TiAl (space group P4/mmm), free-standing 0.63 nm diameter [001] nanowire, indices of the four-atom cell, 8 atoms per repeat, as Al4Ti4, 300 K, current along the wire / PBEsol on rescaled r²SCAN geometries (remark: not checked against measurements) / ballistic conductance (Fermi level shifted by -0.2 eV) 3.03 G₀ / ballistic conductance (Fermi level shifted by -0.1 eV) 2.30 G₀ / ballistic conductance (Fermi level shifted by +0.1 eV) 3.20 G₀ / ballistic conductance (Fermi level shifted by +0.2 eV) 3.94 G₀
a-InGaZnO4 (cooling rate 270 K/ps), In atom (bonded to 5 O; 3.90 Å from the defect) at an O vacancy holding one H (charge +1; as H on metal; the missing O was bonded to 1 In and 2 Ga; nearest metals Ga at 1.8 Å, Ga at 2.0 Å, In at 2.5 Å, In at 3.2 Å and Zn at 3.2 Å) / r2SCAN (remark: such values missed their lab check, which had only other elements; a learned potential made the glass; includes a lasting rearrangement of the glass) / quadrupole coupling C_Q of ¹¹⁵In -255 MHz / field-gradient asymmetry η 0.69
non-crystalline SiO2 with 4.1 surface OH per nm², reaction (O)2Hf(NEtMe)2* + H2O → (O)2Hf(NEtMe)(OH)* + HNEtMe (co-reactant's ligand exchange; following O-H* + Hf(NEtMe)4 → O-Hf(NEtMe)3* + HNEtMe and then O-H* + O-Hf(NEtMe)3* → (O)2Hf(NEtMe)2* + HNEtMe; the grafted Hf is bonded to two O of the surface), 1.45 nm² cell / RPBE//r²SCAN+rVV10 (remark: r2SCAN+rVV10 missed its lab check on barriers; one patch of a glass that a learned potential made; the reference surface relaxed to a lower form) / activation barrier (from the adsorbed state) 0.20 eV / transition-state energy (relative to the separated reactants) 0.01 eV / reverse barrier (from the adsorbed products) 0.61 eV / overall barrier (largest rise from any state to a later one, desorption included) 0.20 eV
freestanding (001)-oriented ZrO2 thin film 6 cation layers thick, cut from the ferroelectric orthorhombic Pca2_1 phase, polar axis c, with 2 HCl taken up on each face per 27 Å² cell, faces named by its polarization as cut / HSE06 on r²SCAN+rVV10 geometries (remark: not checked against measurements; the film left that phase as it relaxed, and what it became depends on the search; sensitive to the arrangement of H) / vacuum level at the polarization's positive face minus that at its negative face -0.01 eV
(011) surface of antipolar orthorhombic (Pbca) HfO2, long axis a, with water at a chemical potential of -1.5 eV from a free molecule's energy at 0 K, lowest termination found / r²SCAN+rVV10 (remark: not checked against measurements) / water coverage 4.1 H2O per nm²
O vacancy in TiN(001)/a-HfO2/TiN(001), 9.2 Å from the electrode's outer plane at interface 1, in the amorphous HfO2, at a site bonded to 3 Hf, 8.6×10¹³ per cm² / HSE06 (remark: one site in one model; includes a wider rearrangement of the stack; a lone defect's would differ; not checked against measurements) / formation energy at the electrode's Fermi level (against O2 molecules) 5.91 eV / scavenging energy to move this site's O into the electrode (negative if favourable) (between the electrode's inner atoms) 7.57 eV / scavenging energy to move this site's O into the electrode (negative if favourable) (in a vacancy of N that the electrode already has) 1.88 eV / energy to move this site's O to the nearer interface (negative if favourable) 1.91 eV
aqueous-phase C2H2O4, singlet, protonated at carboxyl O ×2; ligand, in any protonation state: oxalate / ωB97M-V/SMD//B3LYP-D4 with no outer waters / HOMO energy -10.830 eV / LUMO energy (may be a diffuse state) 0.260 eV / continuum solvation energy -45.9 kJ/mol / dipole moment 4.28 D
the gas-phase reaction Rh(allyl)(CO)2 + NH3 → Rh(NH2)(CO)2 + propene / r²SCAN-D4//PBE0-D3(BJ) (remark: not checked against measurements) / reaction enthalpy at 298 K 104.1 kJ/mol